Q: What does r2SCAN on HSE06 geometries give for Al on Zr's site next to interstitial F in monoclinic ZrO2 (P21/c) (charge -1, spin 1/2, about C1 symmetry, nucleus: Zr with 8 O at 2.05 to 2.36 Å, 2.23 Å from the atom with the most spin) (remark: this charge is never the stable one; the isotropic part is numerically unsure by about 3 MHz; the isotropic part lacks core polarization; in a test radical the isotropic part was over 25% off the all-electron value)?
A: The isotropic component of the ⁹¹Zr hyperfine tensor is 12.2 MHz.